DFT results

WC predicts that orthorhombic PtAgCuNi (space group Pmmm) has an electronic density of states near the Fermi level (within about 0.2 eV) of 0.702 states/eV per atom and a mean magnitude of the group velocity on the Fermi surface of 3.888 10⁵ m/s.
r2SCAN gives trigonal ZrWC (space group P3m1) an electronic density of states near the Fermi level (within about 0.2 eV) of 0.368 states/eV per atom and a mean magnitude of the group velocity on the Fermi surface of 2.165 10⁵ m/s.
TPSS gives InSn4 (space group Ccce) an electronic density of states near the Fermi level (within about 0.2 eV) of 0.520 states/eV per atom.
SCAN gives trigonal WHfS2Se2 (space group P3m1) an electronic density of states near the Fermi level (within about 0.2 eV) of 0.112 states/eV per atom.
PBEsol predicts that HfTi3N2 (space group Amm2) (+1% biaxial strain in the (010) plane) has an electronic density of states near the Fermi level (within about 0.2 eV) of 0.489 states/eV per atom, an E(ε) − E(0) of 3.797 meV/atom and an average in-plane normal stress (+ tensile, − compressive) of 4.717 GPa.
PW91 predicts that trigonal ordered CrW0.5Mo0.5N2 (space group P3m1) has an electronic density of states near the Fermi level (within about 0.2 eV) of 0.574 states/eV per atom.
PBE predicts that SrGe2 (space group I4/mmm) has an electronic density of states near the Fermi level (within about 0.2 eV) of 0.503 states/eV per atom, a mean magnitude of the group velocity on the Fermi surface of 4.837 10⁵ m/s, a C11 of 38.61 GPa, a C12 of 16.98 GPa, a C13 of -0.15 GPa and a C33 of 121.4 GPa.
PBEsol gives tetrataenite (NiFe) an electronic density of states near the Fermi level (within about 0.2 eV) of 0.632 states/eV per atom, a mean magnitude of the group velocity on the Fermi surface of 4.613 10⁵ m/s, a spin polarization P close to the Fermi level of -32.94 % and a largest single-site spin moment (m_max) of 2.564 Bohr magnetons. In the lab, Fe0.5Ni0.5 (alloy, Fm-3m) shows an ordered moment of 2.6 μB (for Fe, neutron diffraction and magnetometry).